Calculations on B2 GaRu (with the lattice vectors of RuAl) with GGA-PBEsol yield a bulk modulus of 245 GPa. Calculations on NiCu2Al (F-43m) with MACE-MPA-0 (machine-learned potential) yield a Hill-averaged shear modulus G<sub>H</sub> of 36.17 GPa, a VRH Young's modulus of 100.1 GPa, an elastic tensor component C<sub>11</sub> of 146.5 GPa, an elastic tensor component C<sub>12</sub> of 142.4 GPa, an elastic tensor component C<sub>44</sub> of 110.8 GPa and a ν (Hill average) of 0.384. With GGA-PBEsol, we obtain for ZrAlC<sub>2</sub> (R-3m) a frequency of the lowest Γ-point optical mode (negative values denote imaginary frequencies) of 191.3 cm⁻¹, a basal-plane ρ<sub>e</sub>-ph at 300 K of 18.15 uOhm cm, a phonon-induced electrical resistivity in the c direction at 300 K of 22.40 uOhm cm, an electron-phonon coupling constant λ of 0.628 and an electronic mean free path ℓ at 300 K of 4.614 nm. Calculations on Al<sub>2</sub>MgO<sub>4</sub> spinel with GGA-PBEsol yield a computed direct gap E<sub>g</sub>,dir of 5.230 eV. With SevenNet-0 (machine-learned potential), we obtain for MoWTaAs<sub>3</sub> (P3m1) a volume per atom of 17 Å3/atom. With RPBE, we obtain for WC-type NbN a near-Fermi-level density of states (DOS, window half-width ≈ 0.4 eV) of 0.130 states/eV per atom. With r2SCAN+D3(BJ), we obtain for SnSrP (P4/nmm) a near-Fermi-level density of states (DOS, window half-width ≈ 0.2 eV) of 0.262 states/eV per atom. Calculations on ordered Cd<sub>0.5</sub>Hg<sub>0.5</sub>Se (P3m1) with GGA-PBEsol yield a Hill-averaged shear modulus G<sub>H</sub> of 14.11 GPa, a VRH Young's modulus of 38.78 GPa, an elastic tensor component C<sub>11</sub> of 71.71 GPa, an elastic tensor component C<sub>12</sub> of 45.18 GPa, an elastic tensor component C<sub>13</sub> of 37.10 GPa and an elastic tensor component C<sub>33</sub> of 81.43 GPa.